compound & symmetry & system & functional & remark & result \\
\hline
AgIn6Au5Sn3 & P1 & neutral Sn vacancy (site 2 of 3), 30-atom cell & DFT-r2SCAN & - & density of states within about 0.4 eV of the Fermi level 0.350 states/eV per atom \\
Ti7Nb3Ga3Sb3 & P-62m & Pb substituting for Sb, 1 in 6 & DFT-r2SCAN & - & density of states within about 0.4 eV of the Fermi level 0.753 states/eV per atom \\
Co3Ni & I4/mmm & Ga substituting for Co (GaCo) (site 2 of 2), sublattice concentration 1/24 & DFT-r2SCAN & - & density of states within about 0.4 eV of the Fermi level 0.811 states/eV per atom; spin polarisation near the Fermi level -66.08 %; net spin moment of the cell 47.04 μB; largest spin moment on one atom 1.988 μB \\
Ca4SnP & P4/mmm & neutral P vacancy defect (VP), supercell of 24 atoms & DFT-PBEsol & - & density of states within about 0.4 eV of the Fermi level 0.471 states/eV per atom \\
FeRh4AuGa2 & P4/mmm & neutral Rh-on-Ga antisite (next to 4 Fe and 8 Rh), 32-atom cell & r2SCAN-L & - & density of states within about 0.4 eV of the Fermi level 0.750 states/eV per atom; spin polarisation near the Fermi level 2.98 %; largest spin moment on one atom 3.122 μB \\
RhAl3 & P42/mnm & - & rev-vdW-DF2 & - & density of states within about 0.4 eV of the Fermi level 0.225 states/eV per atom \\
K3ZrTa2O9 & P-3m1 & neutral O self-interstitial (O_i), supercell of 45 atoms & DFT-PBEsol & - & density of states within about 0.4 eV of the Fermi level 0.458 states/eV per atom \\
Ca2Ni3AgSb4 & P-4m2 & Au substituting for Ag (AuAg), sublattice concentration 1/4 & DFT-HSE06 & - & density of states within about 0.4 eV of the Fermi level 0.357 states/eV per atom \\
LaPt3PdB & P-31m & neutral B vacancy, 36-atom cell & DFT-r2SCAN & - & density of states within about 0.4 eV of the Fermi level 0.352 states/eV per atom \\
C14 Laves phase Na2Ba & P63/mmc & In substituting for Na (InNa) (site 1 of 2), sublattice concentration 1/24 & DFT-r2SCAN & - & density of states within about 0.4 eV of the Fermi level 0.776 states/eV per atom \\
Y4SbAsSe2 & P2/m & neutral Y vacancy defect (VY) (next to 2 As, 1 Sb and 3 Se), supercell of 32 atoms & HSE12 & - & density of states within about 0.4 eV of the Fermi level 0.239 states/eV per atom \\
Fe2Pt5Pd5 & C2/m & neutral Pd vacancy (next to 2 Fe, 4 Pd and 6 Pt), 36-atom cell & DFT-PBEsol & - & density of states within about 0.4 eV of the Fermi level 0.972 states/eV per atom; spin polarisation near the Fermi level -9.32 %; net spin moment of the cell 26.14 μB; largest spin moment on one atom 3.267 μB \\
Hf2Ti2Al3 & Cmmm & Na substituting for Hf (NaHf), sublattice concentration 1/8 & DFT-r2SCAN & - & density of states within about 0.4 eV of the Fermi level 0.642 states/eV per atom \\
Ti6VSb2 & P-62m & Sn substituting for Sb (Sn_Sb), sublattice concentration 1/6 & SCAN+rVV10 & - & density of states within about 0.4 eV of the Fermi level 0.961 states/eV per atom \\
Ni2In3 & P-3m1 & Sc substituting for Ni (ScNi), x_Sc = 8.33% & WC & - & density of states within about 0.4 eV of the Fermi level 0.392 states/eV per atom \\
La2CuZn4Ga3 & C222 & Li substituting for Zn (site 3 of 3), 1 in 12 & DFT-r2SCAN & - & density of states within about 0.4 eV of the Fermi level 0.423 states/eV per atom \\
FeRhNi6 & P4/mmm & Co substituting for Fe (CoFe), sublattice concentration 1/4 & DFT-r2SCAN & - & density of states within about 0.4 eV of the Fermi level 1.007 states/eV per atom; spin polarisation near the Fermi level -68.95 %; net spin moment of the cell 33.26 μB; largest spin moment on one atom 3.150 μB \\
Y2RhPd & I4/mmm & - & DFT-r2SCAN & - & density of states within about 0.4 eV of the Fermi level 0.498 states/eV per atom; shear modulus (Hill average) 36.38 GPa; Young's modulus (Hill average) 97.93 GPa; Poisson's ratio (Hill average) 0.346; longitudinal speed of sound in a polycrystal 4.454 km/s; transverse speed of sound in a polycrystal 2.162 km/s \\
Hf2Zr2Al3 & P6/mmm & - & DFT-r2SCAN & - & density of states within about 0.4 eV of the Fermi level 0.520 states/eV per atom \\
WIrO6 & Fm-3m & Mo substituting for W (MoW), sublattice concentration 1/4 & DFT-PBEsol & doubtful: the cells may be in different spin or electronic states, so their differences needn't come from the stated change & density of states within about 0.4 eV of the Fermi level 0.466 states/eV per atom \\
B11 TiAg & - & W substituting for Ti (WTi), sublattice concentration 1/16 & optB88-vdW & - & density of states within about 0.4 eV of the Fermi level 0.701 states/eV per atom \\
Mo20B11C & C222 & - & DFT-HSE06 & - & density of states within about 0.4 eV of the Fermi level 0.431 states/eV per atom \\
α′-Ag3In & Pm-3m & Ni substituting for Ag, 16.7% Ni & TM & - & density of states within about 0.4 eV of the Fermi level 0.398 states/eV per atom \\
Ru2IrNiAl4 & R-3m & - & BLYP & - & density of states within about 0.4 eV of the Fermi level 0.201 states/eV per atom \\
MgAgZn2Se4 & I-42m & - & TM & - & density of states within about 0.4 eV of the Fermi level 0.516 states/eV per atom \\
LaPt2AlSi & P4/nmm & neutral Pt vacancy defect (VPt) (4-fold site), supercell of 40 atoms & v2-sregTM & - & density of states within about 0.4 eV of the Fermi level 0.652 states/eV per atom \\
1T-TaS2 & - & - & LDA (VWN) & - & density of states within about 0.4 eV of the Fermi level 0.473 states/eV per atom \\
NbWRuCo5 & Pmm2 & neutral Co vacancy defect (VCo) (site 2 of 5), supercell of 32 atoms & DFT-PBEsol & - & density of states within about 0.4 eV of the Fermi level 0.993 states/eV per atom \\
Ba2ZnGa3Al4 & P-4m2 & neutral Al vacancy defect (VAl) (site 2 of 3), supercell of 30 atoms & DFT-PBEsol & - & density of states within about 0.4 eV of the Fermi level 0.327 states/eV per atom \\
LiTi3O6 & R3 & - & AM05 & - & density of states within about 0.4 eV of the Fermi level 0.462 states/eV per atom; spin polarisation near the Fermi level 25.81 %; largest spin moment on one atom 0.371 μB \\
MoPtNi4 & F-43m & neutral Mo-on-Ni antisite, 24-atom cell & DFT-PBEsol & - & density of states within about 0.4 eV of the Fermi level 0.968 states/eV per atom \\
Ag2ZnAsS4 & I-4 & neutral Ag vacancy defect (VAg) (site 1 of 2), supercell of 32 atoms & HSE12s & - & density of states within about 0.4 eV of the Fermi level 0.298 states/eV per atom \\